Y2S2Se [Immm]
functional: PBEsol
lowest ω_opt(Γ) (< 0 if imaginary): 57.52 cm⁻¹

CdHg2S3 [Imm2]
functional: Stillinger-Weber (force field)
lowest ω_opt(Γ) (< 0 if imaginary): 70.37 cm⁻¹

CoNi5 [P-6m2]
functional: PBEsol
lowest ω_opt(Γ) (< 0 if imaginary): 72.70 cm⁻¹

TiPt4 [Imma]
functional: PET-OMat-S (machine-learned potential)
lowest ω_opt(Γ) (< 0 if imaginary): 52.17 cm⁻¹

ZrTiSi [I4/mmm]
functional: PET-OMAD-S (machine-learned potential)
lowest ω_opt(Γ) (< 0 if imaginary): 133.5 cm⁻¹

Hf4ZrRh [P4/mmm]
functional: PET-OMat-S (machine-learned potential)
lowest ω_opt(Γ) (< 0 if imaginary): 49.69 cm⁻¹

Sr2Bi2O2S3 [C2/m]
functional: PBEsol
lowest ω_opt(Γ) (< 0 if imaginary): 54.58 cm⁻¹

CaMgTaN3 [P21/m]
functional: PET-MAD-S 1.6 (machine-learned potential)
lowest ω_opt(Γ) (< 0 if imaginary): 32.18 cm⁻¹